Formula, Symmetry, System, Method, Remark, Result
PbPTe3, -, "substitutional S impurity at the P site (SP) in a sheet, site fraction 1/6", GGA-PBEsol, -, work function 4.4 eV
WTa3O8, Cmmm, "(010) surface, 7.1 Å film", PET-OMat-S (machine-learned potential), -, surface energy 0.9 J/m²
MgPb, Pmma, "(100) surface, 13.3 Å film", GGA-PBE, "doubtful: the k-mesh, or the interpolation on it, may be too coarse", density of states within about 0.2 eV of the Fermi level 0.413 states/eV per atom
InGa3Al2As2Sb4, No. 5, -, GGA-PBEsol, -, density of states within about 0.4 eV of the Fermi level 0.373 states/eV per atom
TiPtPb, No. 216, -, r2SCANh, -, calculated band gap 1.3 eV
MoSTe, No. 160, "two-dimensional crystal, 5 layers thick", SevenNet-0+D3(BJ) (machine-learned potential), -, cleavage energy 0.7 J/m²
GeSi2N4, No. 6, "neutral vacant N site (VN) (site 2 of 8), relative to the pure elements, supercell of 28 atoms", DFT-LDA, -, formation energy 5.6 eV
NiPt, -, "(110) film, about 8 Å thick ({100} on the underlying cubic axes), with Cu for the outermost Pt", GGA-PBE, -, mean distance to the nearest neighbour 2.508 Å; height between the outermost atoms 5.482 Å; distance from a replaced site to the nearest atom of the rest of the film 2.539 Å